gold(III) selenide in Fdd2, no. 43 by PBE => density 8.562 g/cm³, mean distance to the nearest neighbour 2.514 Å, lattice constant a 12.04 Å, lattice constant b 14.86 Å, lattice constant c 5.473 Å, mean distance from the Se site to its first shell of neighbours 2.537 Å [lab value: Au2Se3 (amorphous): density = 4.65 g/cm³]
InGa4AlN6 in P3m1, no. 156 by r2SCAN => density 5.857 g/cm³, mean distance to the nearest neighbour 1.949 Å, lattice constant a 3.229 Å, lattice constant c 15.85 Å, mean distance from the N site to its 4 nearest neighbours 1.980 Å